We ran r2SCAN on Al in Fm-3m (in tension along [211], other stresses relaxed) (remark: past the first instability in r2SCAN) and found that its ε_trans (⊥ load, ⊥ [01-1]) at ε_axial = +15% is -4.3 %, its ε_trans (⊥ load, ⊥ [01-1]) at ε_axial = +17.5% is -5.2 %, its ε_trans (⊥ load, ⊥ [01-1]) at ε_axial = +20% is -6.2 % and its ε_trans (⊥ load, ⊥ [01-1]) at ε_axial = +22.5% is -7.2 %. When gaseous Ga(OAc)3 (name: tris(acetato)gallium) is calculated with ωB97X-D3(BJ), the q_Hirshfeld(Ga) is 0.58 e and the Hirshfeld charge on each acetato ligand is -0.19 e. We ran r2SCAN-D4//ωB97X-D3(BJ) on the product complex of the gas-phase reaction Al(CH3CH(CH3)O)(CH3)2 + Si(NH2)4 → Al(CH3CH(CH3)O)(CH3)(NH2) + Si(CH3)(NH2)3 (singlet; second reactant: a molecular model of an amino group; surface modeled: silicon nitride) (remark: not checked against measurements) and found that its 298 K enthalpy referenced to the isolated reactants is -133.7 kJ mol⁻¹. When lutetium-doped wurtzite GaN (33.3% of cation sites) (no applied stress, one SQS realization with cell contents Ga32Lu16N48, uniformly poled (one domain)) is calculated with PBEsol (remark: not checked against measurements), the piezoelectric coefficient e33 is 1.71 C m⁻², the piezoelectric coefficient e31 is -0.55 C m⁻², the piezoelectric coefficient e15 is -0.28 C m⁻² and the e31,f is -1.49 C m⁻². When the etch step (*Si)GeH2F + H(g) → *Si• + GeH3F(g) (H• breaking the last Ge-Si back bond, from the Ge side) on hydrogen-terminated silicon (111) with one Si-H bond per top-layer atom (1.15 nm² slab model) is calculated with HSE06-D3(BJ)//r2SCAN+rVV10 with a CCSD(T) cluster correction (remark: this method missed its lab check on barriers; no saddle was found; semilocal DFT tends to lower or remove radicals' barriers), the effective barrier (largest energy rise from an earlier to a later state along the pathway, including desorption) is 0.25 eV. When YNi2Si2 in I4/mmm, No. 139 (at the r2SCAN equilibrium geometry) is calculated with r2SCAN+SOC + Boltzmann transport with a constant mean free path (remark: the same calculation in r2SCAN missed its lab check; the mean Hall coefficient's sign depends on the scattering that is assumed), the low-field ordinary Hall constant at 295 K for a field applied along the a direction (positive if hole-like) is 0.458 ×10⁻¹⁰ m³/C, the 295 K low-field ordinary Hall coefficient (B along c, electrons negative, holes positive) is -1.21 ×10⁻¹⁰ m³/C and the ordinary Hall coefficient R0 in the weak-field limit at 295 K, averaged over directions (negative for electron-like carriers) is -0.097 ×10⁻¹⁰ m³/C. We ran scalar-relativistic ωB97M-V on the Y–Lu pair (neutral atoms, isolated) (lowest state identified, spin-unrestricted SCF) (remark: unlike r2SCAN's) and found that its 2M_S at R = 1.2 Å is 4, its 2M_S at R = 1.8 Å is 0.00, its 2M_S at R = 2.2 Å is 0.00 and its 2M_S at R = 2.4 Å is 2. When the surface reaction H2_ads → 2 H_ads at the Al/Co-terminated (110) surface of CoAl is calculated with optB88-vdW//rev-vdW-DF2 (remark: the same calculation in rev-vdW-DF2 missed its lab check; it probably has a faster way to split; the saddle is mainly another motion than the bond's breaking), the forward activation barrier from the adsorbed reactant is 0.08 eV and the transition-state energy relative to the gas-phase reactant is 0.03 eV. We ran r2SCAN-D4//ωB97M-V on the gas-phase reaction HfCpEt3 → HfCpHEt2 + C2H4 (remark: not checked against measurements; the saddle lies below the separated products) and found that its one-step enthalpic barrier at 298 K is 105.4 kJ mol⁻¹. We ran HSE06 on r2SCAN+rVV10 geometries on polar o-phase HfO2 with Ce on 12.5% of cation sites, the dopants occupying neighbouring cation planes one after another, perpendicular to the Pca2_1 c axis (Hf28Ce4O64 cell at zero stress, most favorable ferroelectric switching path found without constraints in 32 formula units) and found that its calculated VBM–CBM gap (at the transition state) is 3.94 eV. When a zinc monovacancy (V_{Zn}) in zinc oxide (charge 0, spin 1, about Cs symmetry, nucleus: O with 3 Zn at 1.89 to 1.90 Å, 3.52 Å from the atom with the most spin) is calculated with PBEsol on HSE06 geometries, the ¹⁷O isotropic hyperfine coupling constant is -1.64 MHz, the anisotropic ¹⁷O hyperfine coupling constant b (A∥ = a + 2b) is -2.64 MHz, the ¹⁷O quadrupole coupling constant is 3.88 MHz and the Voronoi spin population of the atom is 0.062 electrons. When an O atom (bonded to 4 In; 2.86 Å from the defect) at an O vacancy holding two H (charge 0; as two H on metals; the missing O was bonded to 2 In and 2 Zn; nearest metals Zn at 1.8 Å, In at 2.2 Å, In at 2.4 Å, Zn at 3.0 Å and Ga at 3.4 Å) in amorphous In-Ga-Zn oxide (In:Ga:Zn = 1:1:2) is calculated with r2SCAN (remark: such values missed their lab check; a learned potential made the glass; the sign means little, as η is near 1), the NQCC C_Q for ¹⁷O is -1.10 MHz and the EFG asymmetry parameter η is 0.91. We ran rev-vdW-DF2//r2SCAN+rVV10 on the reaction OH(surface) + HF(g) → F(surface) + H2O(g) on rearranged configuration of the OH-covered amorphous SiO2 surface after exchange of 1.4 OH groups per nm² for F (A = 1.45 nm² per surface cell) (remark: not checked against measurements; one patch of a glass that a learned potential made) and found that its mean energy change of the reaction on going from zero to this coverage is -0.34 eV and its average reaction energy from 0.7 per nm² to this coverage is -0.34 eV. When atomic H on P-precovered Ir(111) (5.0 P/nm²) (lateral cell area: 1.61 nm²) is calculated with rev-vdW-DF2, the d(H_ads–Ir_surf), shortest is 1.60 Å. We ran B2GP-PLYP-D3(BJ)//ωB97X-D3(BJ) on the gas-phase dissociation Mo(NtBu)Br2 → MoBr2 + NtBu (remark: not checked against measurements) and found that its dissociation energy at 0 K is 5.32 eV. When a Hf atom (bonded to 4 F, and to Mo of the surface) of intact adsorbed HfF4 on bare Mo(110) (coverage 0.89 per nm²) is calculated with r2SCAN ΔSCF on r2SCAN+rVV10 geometries (remark: its lab check passed, but had no case like this; its calibration, in a metal, may not carry over; less sure for a transition metal in a compound), the EB(Hf 4f7/2) (EF = 0, calibrated to one experimental line) is 15.79 eV. When B2 TiOs (at the r2SCAN equilibrium geometry) is calculated with LAK, the areal ballistic conductance for transport normal to the (001) plane is 0.278 ×10¹⁵ S/m², the areal ballistic conductance for transport normal to the (110) plane is 0.280 ×10¹⁵ S/m² and the areal ballistic conductance for transport normal to the (111) plane is 0.281 ×10¹⁵ S/m². We ran r2SCAN-D4//ωB97X-D3(BJ) on the gas-phase dissociative electron attachment e⁻ + Rh(CO)(CNMe) → Rh(CO) + CNMe⁻ (as loosely held pieces) (CNMe: methyl isocyanide) (remark: not checked against measurements) and found that its thermochemical onset at 0 K is 2.07 eV. We ran HSE06-D3(BJ)//r2SCAN+rVV10 on the reaction O-H* + HfCl4 → O-HfCl3* + HCl (first ligand exchange) on hydroxylated α-Al2O3 substrate, (0001) face, bridging OH site density 15.3 nm⁻² (lateral cell area of 1.37 nm²) (remark: not checked against measurements; other bonds change too) and found that its ΔE_rxn from the separated reactants to the separated products is -2.00 eV, its E(adsorbed products) − E(separated reactants), before desorption is -2.75 eV and its product desorption energy is 0.74 eV. When the reaction Si3H8(g) → SiH(SiH3)2* + H* (dissociative adsorption) at neighbouring atoms of two dimers in one row (bare Ge and bare Ge) on bare Ge(001)-2×1 surface (lateral cell area of 2.56 nm²) is calculated with transition-state theory on r2SCAN+rVV10 (remark: this method missed its lab check on barriers), the log10 of the reaction rate per free site in s⁻¹ from the gas at 1 Torr and 300 °C is 1.8, the log10 of the reaction rate per free site in s⁻¹ from the gas at 1 Torr and 400 °C is 1.5, the log10 of the reaction rate per free site in s⁻¹ from the gas at 1 Torr and 500 °C is 1.4, the log10 k (s⁻¹) for barrier crossing from the adsorbed state, 300 °C is 7.9, the log10 k (s⁻¹) for barrier crossing from the adsorbed state, 400 °C is 8.5 and the log10 k (s⁻¹) for barrier crossing from the adsorbed state, 500 °C is 9.0. When interstitial F in amorphous In-Ga-Zn oxide (In:Ga:Zn = 2:1:2) (at a site where it rests at charge -1 as a fluoride ion, with F bonded to In at 2.12 Å, Zn at 2.39 Å, In at 2.48 Å, Fermi level at the conduction band minimum, against ½F2) is calculated with DD-PBE0 (remark: a learned potential made the glass; not checked against measurements; one site in one model), the formation energy at charge -1 is -3.68 eV. When polar orthorhombic (Pca21) Hf0.5Zr0.5O2 with Yb on 12.5% of the cation sites and compensating vacancies on 3.12% of the O sites (stress-free, one quasi-random Hf14Zr14Yb4O62 cell) is calculated with r2SCAN, the mean static relative permittivity at constant strain is 24.6, the static relative permittivity εr along the long axis a at constant strain is 20.5, the low-frequency dielectric constant along [010], clamped cell is 24.6 and the static relative permittivity εr along the polar c-axis at constant strain is 28.6. We ran scalar-relativistic CCSD(T) on the H–Re pair (neutral atoms, isolated) (lowest-lying state found, measured from the free-atom dissociation limit) (remark: not checked against measurements; lacks spin-orbit coupling, which matters here) and found that its interaction energy at a separation of 0.45 Å is 178.1 eV, its interaction energy at a separation of 0.5 Å is 130.9 eV, its interaction energy at a separation of 0.6 Å is 73.02 eV, its interaction energy at a separation of 0.7 Å is 42.04 eV, its interaction energy at a separation of 0.8 Å is 24.48 eV and its interaction energy at a separation of 0.9 Å is 14.00 eV. When the gas-phase reaction Ta(tBu)Cl4 → TaHCl4 + Me2C=CH2 is calculated with CCSD(T)//PBE0-D3(BJ) (remark: not checked against measurements; the saddle lies below the separated products), the one-step enthalpic barrier at 298 K is 89.3 kJ mol⁻¹. When an oxygen-for-phosphorus substitution (O_{P}) in gallium phosphide (ground-state structure at each charge state q) is calculated with r2SCAN (remark: not checked against measurements), the lowest of the three principal elastic dipole components, charge +1, Fermi level pinned to the VBM (positive = lattice dilation) is -8.5 eV, the elastic dipole P_mid (intermediate eigenvalue, positive for outward expansion of the crystal), charge +1, EF = VBM is -8.5 eV and the largest principal value of the elastic dipole tensor in charge state +1 with the Fermi level at the VBM (positive for lattice expansion) is 0.5 eV. We ran HSE06 on La-doped polar orthorhombic (Pca2_1) Hf0.5Zr0.5O2 with La on 6.25% of cation sites, compensating vacancies on 1.56% and uncompensated vacancies on 3.12% of the O sites (stress-free, one Hf15Zr15La2O61 SQS, monodomain, 1 = long axis, 3 = polarization direction with fluorite as the nonpolar reference) (remark: not checked against measurements) and found that its piezo coefficient d33 is -2.4 pm/V, its piezo coefficient d31 is -3.4 pm/V, its piezo coefficient d32 is -2.3 pm/V, its piezo coefficient d15 is -4.8 pm/V, its piezo coefficient d24 is 5.2 pm/V and its effective piezoelectric coefficient d33,f of a clamped film along c is -4.08 pm/V. We ran r2SCAN on an extra Ca atom in amorphous InGaZnO4 (charge +2, mean over cells' lowest sites) (remark: a learned potential made the glass) and found that its net Bader charge of Ca is 1.61 e and its net spin magnetization is 0 μ_B. We ran r2SCAN on niobium nitride in Fm-3m, No. 225 (under (001)[110] shear, all other stress components relaxed) (remark: in r2SCAN the structure is unstable, or nearly so, even before it's strained) and found that its volume strain εV under 1.4% applied shear strain is 0.0 %, its volume strain εV under 3.5% applied shear strain is 0.0 %, its volume strain εV under 7% applied shear strain is 0.0 %, its volume strain εV under 10.5% applied shear strain is 0.0 %, its volume strain εV under 14% applied shear strain is 0.1 % and its volume strain εV under 15.8% applied shear strain is 0.1 %. We ran harmonic transition-state theory on optB88-vdW//rev-vdW-DF2 on the reaction cyclo[C(CH3)CH2CH2CH2CH2]* → cyclo[C(CH3)CH2CH2CH2CH]* + H* on Si-terminated ZrSi2(021) (axes c < a < b) (remark: the same calculation in rev-vdW-DF2 missed its lab check on barriers) and found that its decadic logarithm of the forward rate coefficient in s⁻¹ at 200 °C is -0.1, its decadic logarithm of the forward rate coefficient in s⁻¹ at 300 °C is 2.0, its decadic logarithm of the forward rate coefficient in s⁻¹ at 400 °C is 3.6 and its lg(k_rev/s⁻¹) at 300 °C, site-normalised, unit coverages is 2.0. When H2F3⁻-induced Si–Si cleavage of Si(SiH3)2(OH)-SiH3 in water (cluster model for Si) (3 extra explicit H2O, [etchant] = 1 M, associative alternative to the lowest pathway found) is calculated with ωB97M-V/C-PCM//B3LYP-D4 (remark: this method missed its lab check), the Gibbs free energy of activation ΔG‡ at 25 °C for the greatest climb from the reactants or any previously reached minimum is 90.5 kJ mol⁻¹. We ran optB88-vdW//r2SCAN+rVV10 on the reaction [CHO2]* + Ru(EtCp)2 → EtCp* + [CHO2]Ru(EtCp)* (Ru(EtCp)2 = bis(ethylcyclopentadienyl)ruthenium) at a full inhibitor layer of HCOOH (bound by HCOOH → CHO2* + ½ H2; 7.6 per nm²) on bare Ru(0001) (1.57 nm² cell) (remark: not checked against measurements; from a constrained structure, not a true saddle; its electronic state is in doubt) and found that its ΔE‡ relative to the separated reactants is 4.05 eV and its Ea from the adsorbed state is 5.09 eV. We ran CCSD(T)//ωB97X-D3(BJ) on the gas-phase reaction e + SF5Cl → SF4Cl + F⁺ + 2e (remark: not checked against measurements) and found that its thermochemical onset at 0 K is 21.35 eV.